BaSrAu2 (P4/mmm) | DFT-HSE06 (remark: doubtful) | average v_F: 5.964 10⁵ m/s
Hf3SiO8 (Immm, #71) | DFT-r2SCAN | frequency of the lowest Γ-point optical mode (negative values denote imaginary frequencies): 58.09 1/cm | average high-frequency dielectric constant: 4.274 | directionally averaged long-wavelength refractive index: 2.067
Si5C3 (R3m, #160), under uniaxial strain of -1% in the [0001] direction | r2SCAN+D3(BJ)-ATM | density of states N(E) averaged over approximately E_F ± 0.2 eV: 0.147 states/eV per atom | E(ε) − E(0): 1.816 meV/atom | σ (uniaxial, tension positive): -4.431 GPa
Mo2O2Br7Cl (P1) | HSE06+D3(BJ) | electron effective mass: 0.98 m_0
InGa3AlAs2Sb3 (Cm) | MACE-MPA-0+D3(BJ) (machine-learned potential) | bulk modulus: 56 GPa
In3GaTeS3 (Pm) | optB88-vdW | enthalpy of formation: -0.57 eV per atom
Al4PAs2Sb (I-42m, #121), +3% axial strain along [100] at fixed cross-section | PET-OMat-S (machine-learned potential) (remark: without LO-TO splitting) | highest-frequency Γ mode without LO–TO splitting: 377 1/cm
TiMnRhGe (F-43m), +1.6% biaxial strain in the (001) plane, other dimensions held | DFT-HSE06 | frequency of the lowest Γ-point optical mode (negative values denote imaginary frequencies): 204.5 1/cm
Cu2CaSiS3Se (Cm, #8) | DFT-r2SCAN | direction-averaged hole mass m_h (harmonic mean): 0.733 m_0
Sc3AsSe3Te3 (R3m, #160) | rVV10 | direction-averaged hole mass m_h (harmonic mean): 0.339 m_0
BeCdSSe (Pmm2, #25) | r2SCAN+rVV10 | calculated energy band gap: 2.02 eV
Ca2HgO3 (R-3m, #166) | rev-vdW-DF2 | calculated energy band gap: 2.39 eV